First-principles data

compound & space group & system & theory & remark & result \\
\hline
wurtzite GaN & P63mc, no. 186 & Tc-for-Ga substitution, net magnetization 2 μB (q = +2), 1 μB (q = +1) & DFT (r2SCAN) & - & mass-weighted structural difference ΔQ = (Σ m_i ΔR_i²)^½ between charge states +2 and +1 1.37 amu^½ Å; largest atomic displacement between the +2 and +1 charge states 0.08 Å \\
alpha-quartz silica & #154 & Hᵢ, total spin moment of 0 μB in the +1 charge state and 1 μB in the 0 charge state & DD-r2SCAN & one charge is never the lowest (negative U) & mass-weighted structural difference ΔQ = (Σ m_i ΔR_i²)^½ between charge states +1 and 0 4.27 amu^½ Å; largest atomic displacement between the +1 and 0 charge states 1.56 Å \\
beta-silicon nitride & - & As_N, 3-coordinate N site, mean N–Si bond length 1.73 Å, spin-only moments 1 μB (charge +1) and 0 μB (charge 0), charge 0 in a higher-lying local minimum & DD-r2SCAN & one charge is never the lowest (negative U) & mass-weighted structural difference ΔQ = (Σ m_i ΔR_i²)^½ between charge states +1 and 0 1.04 amu^½ Å; largest atomic displacement between the +1 and 0 charge states 0.14 Å \\
monoclinic HfO2 & P21/c & Al on Hf's site, net spin 1 μB at charge 0 and 0 μB at charge -1 & HISS & the same atoms are lower as another defect & mass-weighted structural difference ΔQ = (Σ m_i ΔR_i²)^½ between charge states 0 and -1 3.60 amu^½ Å; largest atomic displacement between the 0 and -1 charge states 0.26 Å \\
4H-silicon carbide & #186 & Rhᵢ, total spin moment of 0 μB in the +3 charge state and 1 μB in the +2 charge state & DD-r2SCAN & - & mass-weighted structural difference ΔQ = (Σ m_i ΔR_i²)^½ between charge states +3 and +2 0.94 amu^½ Å; largest atomic displacement between the +3 and +2 charge states 0.10 Å \\
alpha-alumina & - & S_O, total spin moment of 1 μB in the +3 charge state and 0 μB in the +2 charge state, with a metastable structure in the +2 charge state & hybrid DFT (HSE06) & it has rearranged away from the named sites; one charge is never the lowest (negative U) & mass-weighted structural difference ΔQ = (Σ m_i ΔR_i²)^½ between charge states +3 and +2 6.91 amu^½ Å; largest atomic displacement between the +3 and +2 charge states 0.85 Å \\
monoclinic gallium oxide & - & As_O, O site type: 3 × Ga at mean 1.91 Å, spin polarization 1 μB at q = 0 and 0 μB at q = -1 & hybrid DFT (HSE06) & one charge is never the lowest (negative U) & mass-weighted structural difference ΔQ = (Σ m_i ΔR_i²)^½ between charge states 0 and -1 3.38 amu^½ Å; largest atomic displacement between the 0 and -1 charge states 0.23 Å \\
InGaZnO₄ (IGZO) & #10 & Nᵢ, cation-ordered cell, M = 0 μB at charge +5, M = 1 μB at charge +4 & DD-r2SCAN & one charge is never the lowest (negative U); an unsure charge correction & mass-weighted structural difference ΔQ = (Σ m_i ΔR_i²)^½ between charge states +5 and +4 3.93 amu^½ Å; largest atomic displacement between the +5 and +4 charge states 0.22 Å \\
diamond cubic silicon & #227 & Rh_Si, total spin moment of 0 μB in the +1 charge state and 1 μB in the 0 charge state & DD-r2SCAN & - & mass-weighted structural difference ΔQ = (Σ m_i ΔR_i²)^½ between charge states +1 and 0 2.25 amu^½ Å; largest atomic displacement between the +1 and 0 charge states 0.14 Å \\
monoclinic zirconia & #14 & Os_Zr, total spin moment of 1 μB in the +3 charge state and 2 μB in the +2 charge state & HISS & - & mass-weighted structural difference ΔQ = (Σ m_i ΔR_i²)^½ between charge states +3 and +2 2.00 amu^½ Å; largest atomic displacement between the +3 and +2 charge states 0.13 Å \\
diamond-cubic germanium & - & Ag_Ge, total spin moment of 2 μB in the -1 charge state and 1 μB in the -2 charge state & hybrid DFT (HSE06) & the spin is unsure & mass-weighted structural difference ΔQ = (Σ m_i ΔR_i²)^½ between charge states -1 and -2 2.35 amu^½ Å; largest atomic displacement between the -1 and -2 charge states 0.09 Å \\